Formula & Symmetry & Case & Functional & Surface energy [J/m2] \\
\hline
CaSnSe$_2$ (10-17) surface & R-3m & - & r2SCAN & 0.27 \\
GaSb (001) surface & P4/nmm & - & r2SCAN+rVV10 & 0.23 \\
MnFe$_4$SiB$_2$ (111) surface & I4/mcm & - & r2SCAN & 2.46 \\
Hg3BeSe4 & I-42m & (101) surface & r2SCAN & 0.30 \\
Sr$_2$RhTaO$_6$ (100) surface & I4/m & - & r2SCAN & 1.54 \\
Zr4RuPd & I422 & (111) surface & r2SCAN & 1.74 \\
Ti$_3$InO (100) surface & Pm-3m & - & r2SCAN & 1.50 \\
Pr$_2$Zr$_2$O$_7$ (211) surface & Fd-3m & - & r2SCAN & 1.83 \\
BaPd$_2$Au$_3$ (11-21) surface & P6/mmm & - & r2SCAN & 1.01 \\
Y$_2$Rh$_2$In (211) surface & P4/mbm & - & r2SCAN & 1.17 \\
Cr3Si-type Nb$_3$Rh (110) surface & - & - & r2SCAN+rVV10 & 3.13 \\
In$_2$GeS (101) surface & I-42d & - & r2SCAN & 0.62 \\
Ba2GdMoO6 & I4/m & (1-10) surface & r2SCAN & 0.98 \\
Zn$_2$NCl (100) surface & Pna2$_1$ & - & r2SCAN & 0.73 \\
ScTiSe$_4$ (001) surface & P2/m & - & optB86b-vdW & 0.24 \\
MnCo$_2$Ga$_3$ (111) surface & P4/mmm & - & r2SCAN & 1.60 \\